At the DFT-r2SCAN level, an O atom (bonded to 1 In, 1 Ga and 1 Zn; 2.99 Å from the defect) at an O vacancy (charge 0; the missing O was bonded to 3 In and 1 Ga; nearest metals In at 1.7 Å, Ga at 1.8 Å, In at 2.4 Å, In at 2.6 Å and Zn at 3.3 Å) in reduced-density amorphous InGaZnO4 (ρ = 5.53 g cm⁻³) (remark: not checked against measurements; a learned potential made the glass; with the core hole its sign may differ) shows an O 1s binding energy shift in the initial-state approximation, relative to the O mean in the pristine film of -0.62 eV and an O 1s binding energy shift without final-state effects, relative to the same atom in the absence of the defect of -0.09 eV.